Computed values

Crystal; Symmetry; Case; Functional; Remark; Result
Zr₂Zn₃Al₃; Pmmm, no. 47; ε_biax = +1.5% in the (100) plane; DFT (r2SCAN); -; "electronic density of states near the Fermi level (within about 0.2 eV) 0.287 states/eV per atom; strain energy per atom 5.076 meV atom⁻¹; direction-averaged in-plane stress σip (positive for tension) 3.286 GPa"
Co₂Ru₂GeSi; P4mm, no. 99; -; TM; -; "electronic density of states near the Fermi level (within about 0.2 eV) 0.986 states/eV per atom; spin polarization P close to the Fermi level -2.62 %; largest local spin magnetic moment μ_spin 1.365 μB"
Ti₃NbMn₄; Pmmm, no. 47; +6.75% [010]/[100] shear strain; v2-sregTM; -; electronic density of states near the Fermi level (within about 0.2 eV) 0.991 states/eV per atom
BaPtHgGa₂; I4̄m2, no. 119; -; hybrid DFT (HSE06); -; electronic density of states near the Fermi level (within about 0.2 eV) 0.384 states/eV per atom
NbIr; P4/mmm; -; HSEsol; -; "electronic density of states near the Fermi level (within about 0.2 eV) 0.613 states/eV per atom; Fermi velocity averaged over the Fermi surface 8.465 10⁵ m/s"
ZrSnSe4; -; sheet, +0.5% biaxial strain in its plane; LDA (VWN)+SOC; -; electronic density of states near the Fermi level (within about 0.2 eV) 0.241 states/eV per atom
Ni₃Ga; I4/mmm, no. 139; -; MS1; doubtful: the average over energy may be far from the value at the Fermi level itself, and can even change the other way; electronic density of states near the Fermi level (within about 0.2 eV) 1.442 states/eV per atom
CoNi₂Al₃; P4/mmm, no. 123; -; DFT (LDA); -; electronic density of states near the Fermi level (within about 0.2 eV) 0.480 states/eV per atom
TaCoNiAl; F-43m; -; HSE12s; doubtful: a missing or small moment may come from starting with too little spin, or none; "electronic density of states near the Fermi level (within about 0.2 eV) 0.791 states/eV per atom; Fermi velocity averaged over the Fermi surface 2.701 10⁵ m/s"
TaRh₂; Cmmm, no. 65; -; DFT-PBEsol; -; electronic density of states near the Fermi level (within about 0.2 eV) 0.508 states/eV per atom
VPtSe₂Te₂; P3m1, no. 156; -; DFT (LDA); -; "electronic density of states near the Fermi level (within about 0.2 eV) 0.527 states/eV per atom; spin polarization P close to the Fermi level 71.01 %; largest local spin magnetic moment μ_spin 1.402 μB"
Pt₂B; P6₃/mmc, no. 194; -; hybrid DFT (HSE06); -; electronic density of states near the Fermi level (within about 0.2 eV) 0.482 states/eV per atom
Pb₂SiGe₂; Cm, no. 8; uniaxially strained by +1% along [100]; DFT-PBEsol; doubtful: the k-mesh, or the interpolation on it, may be too coarse; electronic density of states near the Fermi level (within about 0.2 eV) 0.171 states/eV per atom
NiCuAl4; P3m1; -; DFT-PBEsol; -; electronic density of states near the Fermi level (within about 0.2 eV) 0.348 states/eV per atom
Sc2MnGa; P4/mmm; -; DFT-PBEsol; -; "electronic density of states near the Fermi level (within about 0.2 eV) 1.054 states/eV per atom; Fermi velocity averaged over the Fermi surface 2.629 10⁵ m/s; spin polarization P close to the Fermi level -60.82 %; modulus of rigidity (Hill average) 43.72 GPa; VRH Young's modulus 112.5 GPa; C11 127.5 GPa"
SnPt₂S₂Se₄; P3̄m1, no. 164; -; TPSS; -; electronic density of states near the Fermi level (within about 0.2 eV) 0.115 states/eV per atom
WMn2Ge; P4/mmm; +0.75% biaxial strain in the (001) plane; WC; -; "electronic density of states near the Fermi level (within about 0.2 eV) 0.437 states/eV per atom; Fermi velocity averaged over the Fermi surface 3.376 10⁵ m/s"
CrTi₂HfN₄; R3m, no. 160; pressure: 6 GPa; DFT-PBEsol; -; "electronic density of states near the Fermi level (within about 0.2 eV) 0.322 states/eV per atom; spin polarization P close to the Fermi level -22.24 %; largest local spin magnetic moment μ_spin 2.057 μB"
PdHgIn₄; P4/mmm, no. 123; using the PdZnIn₄ cell parameters; hybrid DFT (HSE06); -; electronic density of states near the Fermi level (within about 0.2 eV) 0.273 states/eV per atom
Ti₂MoGe₆; C222, no. 21; using the V₂MoGe₆ cell parameters; DFT (LDA); -; electronic density of states near the Fermi level (within about 0.2 eV) 0.315 states/eV per atom
Mn₈Ge; I4/mmm, no. 139; ε_biax = +0.8% in the (001) plane; DFT-PBEsol; -; "electronic density of states near the Fermi level (within about 0.2 eV) 1.218 states/eV per atom; strain energy per atom 1.128 meV atom⁻¹; direction-averaged in-plane stress σip (positive for tension) 2.151 GPa"
TiNiCo₂; P4/mmm, no. 123; -; DFT-PBEsol; -; "electronic density of states near the Fermi level (within about 0.2 eV) 0.945 states/eV per atom; Fermi velocity averaged over the Fermi surface 2.384 10⁵ m/s; spin polarization P close to the Fermi level -51.83 %; modulus of rigidity (Hill average) 106.9 GPa; VRH Young's modulus 275.1 GPa; C11 306.7 GPa"
Ti2Se3; R-3m; +2% uniaxial strain along [11-20]; DFT (LDA); -; electronic density of states near the Fermi level (within about 0.2 eV) 0.869 states/eV per atom
VCu; P4/mmm, no. 123; using the VPt cell parameters; DFT-PBEsol; -; "electronic density of states near the Fermi level (within about 0.2 eV) 1.354 states/eV per atom; Fermi velocity averaged over the Fermi surface 3.195 10⁵ m/s"